Computed values

scandium gallium aluminum nitride (Sc3GaAlN5) (Imm2, no. 44), (010)-oriented surface, 8.8 Å film; SCAN+rVV10; computed band gap Eg: 1.2 eV
lithium thallium aluminum sulfide (Li2TlAlS4) (C2, no. 5); SCAN+rVV10; computed band gap Eg: 2.5 eV
Ca4GeS5, (100)-oriented film, about 9 Å thick (on the ordered crystal's own axes), with Pb for the outermost Ca; HSEsol; computed band gap Eg: 2.3 eV
Ir3Zn (P-6m2), (11-20) surface, 8.2 Å film; HSE06; computed band gap Eg: 0.0 eV
Ni2InGa2 intermetallic (P-3m1, no. 164), (10-10)-oriented surface, 11.0 Å film; r2SCAN+rVV10; computed band gap Eg: 0.0 eV
(11-20)-oriented Ca2NH surface (R-3m, no. 166), 10.6 Å film; HISS; computed band gap Eg: 2.2 eV
CaAl2Se4 (I422); evGW0@r2SCAN; computed band gap Eg: 4.5 eV
FePt2Ni6 intermetallic (C2/m, no. 12); HSE06; computed band gap Eg: 0.0 eV
Au3In3Sn intermetallic (R-3, no. 148), (11-20)-oriented surface, 8.2 Å film; HSE06; computed band gap Eg: 0.0 eV
SbAsSSe2 (Cm, no. 8); rMS-RPBEl; computed band gap Eg: 0.5 eV
barium magnesium germanide (BaMgGe) (P2_13, no. 198); PBEsol; computed band gap Eg: 0.4 eV
SrAg2Te2 (C2/c); HISS; computed band gap Eg: 2.1 eV
BaGa4 (I4/mmm); HSEsol; computed band gap Eg: 0.0 eV
(100)-oriented Pb3Sn2S4Se surface (I4mm, no. 107), 8.3 Å film; HISS; computed band gap Eg: 1.4 eV
Sc4ZrAg intermetallic (P4/mmm, no. 123), (110)-oriented surface, 9.0 Å film; HSE06; computed band gap Eg: 0.0 eV
(110)-oriented Rb2TeO2F4 surface (C2/m, no. 12), 20.7 Å film; HSE06; computed band gap Eg: 5.2 eV
TiCoNiZn intermetallic (I-4m2, no. 119), (100)-oriented surface, 3.8 Å film; vdW-DF-C09; computed band gap Eg: 0.0 eV
HfTiSnS6 (Cm), sheet, 2 layers; HSE06+D3(BJ); computed band gap Eg: 1.5 eV
Mg5Se4Te (I-4m2), (100) surface, 4.3 Å film; HSE12s; computed band gap Eg: 3.2 eV
PtCu8 (I4/mmm), (001) surface, 5.4 Å film; HSE06; computed band gap Eg: 0.0 eV
Zr4Fe2Pt2SbAs3 (C2); PBEsol; computed band gap Eg: 0.9 eV
Al3PAs2 (Imm2); PBEsol+D3; computed band gap Eg: 1.3 eV
(010)-oriented Ba2SbSnP surface (P2_1/m, no. 11), 4.6 Å film; HSE06; computed band gap Eg: 0.9 eV
Ni7As2Te (I4/mmm, no. 139); HSE06; computed band gap Eg: 0.0 eV
indium gallium aluminum antimonide (In3GaAlSb5) (Imm2, no. 44); HSE06; computed band gap Eg: 0.6 eV
Ti2Al5 (C2/m), (100) surface, 17.0 Å film; r2SCAN-L; computed band gap Eg: 0.0 eV
(010)-oriented Hg2Zn2STe3 surface (Cm, no. 8), 6.5 Å film; r2SCAN+D4; computed band gap Eg: 1.7 eV
Ba6Pd2Zn intermetallic, (11-20)-oriented film, about 8 Å thick (on the ordered crystal's own axes), with Ca for the outermost Ba; HSE12+SOC (remark: doubtful: so small a gap may close between the k-points); computed band gap Eg: 0.0 eV
Y3NiIn5 intermetallic, (10-10)-oriented film, about 13 Å thick (on the ordered crystal's own axes), with Tl for the outermost In; TASK; computed band gap Eg: 0.0 eV
titanium rhodium germanide (TiRhGe) (P6_3/mmc, no. 194), (10-10)-oriented surface, 11.2 Å film; r2SCAN+D3(BJ); computed band gap Eg: 0.0 eV
LaIrIn2 (Cmcm), (001) surface, 8.1 Å film; PBEsol; computed band gap Eg: 0.0 eV
FePt (C2/m), (100) surface, 8.6 Å film; r²SCAN; computed band gap Eg: 0.0 eV [lab value: bulk FePt (P4/mmm): band gap = 0 eV (metallic, no gap)]